crystal & system & theory & remark & result \\
\hline
bare Ru(0001) & C atom (bonded to H, 2 C and Hf; C-C 1.40 to 1.43 Å, C-Hf 2.50 Å; one of 3 alike) of intact adsorbed Hf(MeCp)2Me(OMe), coverage 0.63 per nm² & RPBE ΔSCF on r2SCAN+rVV10 geometries & not checked against measurements; partly dissociated, with a bond stretched by over 18%; at best metastable, as a reacted form is lower & core-level C 1s binding-energy shift (relative to C bonded to H, 2 C and Hf in gaseous Hf(MeCp)2Me(OMe), a weighted mean over 8 such atoms, after adding the adsorbate-free surface's work function) -0.41 eV \\
adsorbate-free Ta (110) facet & C atom (bonded to 2 H, O and C) of intact adsorbed EtOH, surface coverage 0.81 nm⁻² & r2SCAN ΔSCF on r2SCAN+rVV10 geometries & not checked against measurements; at best metastable, as a reacted form is lower & core-level C 1s binding-energy shift (relative to C bonded to 2 H, O and C in gaseous EtOH, after adding the adsorbate-free surface's work function) -0.86 eV; initial-state part of the C 1s shift (relative to C bonded to 2 H, O and C in gaseous EtOH, after adding the adsorbate-free surface's work function) 2.09 eV; final-state (screening) part of the C 1s shift (relative to C bonded to 2 H, O and C in gaseous EtOH, after adding the adsorbate-free surface's work function) -2.95 eV \\